With LAK ΔSCF on r2SCAN geometries, we obtain for a Ti atom (bonded to 1 O at 1.80 Å and 5 N at 2.09 to 2.24 Å; bonded to the added O; in the electrode's outer plane) at interstitial O (1.8 Å into the amorphous HfO2 from the electrode's outer plane) in a stack of TiN(001)/a-HfO2/TiN(001) stack with 5.2 extra O atoms per nm² (remark: atoms' shifts narrowly missed their lab check; one small model of the interface; the stack has a lower, rebuilt form; includes a wider rearrangement of the stack; atoms move off their sites) a XPS binding-energy shift of Ti 2p from the same atom's defect-free value of 0.00 eV.
With HSE06 ΔSCF on r2SCAN geometries, we obtain for a hydrogen–vacancy defect pair (H_i–V_O) in anatase TiO2 (I41/amd) (charge +1, atom: Ti with 5 O at 1.84 to 1.98 Å and 1 H at 2.03 Å, 2.0 Å from the defect) (remark: such values missed their lab check, which had only other elements; the H fills the vacancy) a Ti 2p core-level binding energy shift from the defect-free crystal of -0.18 eV.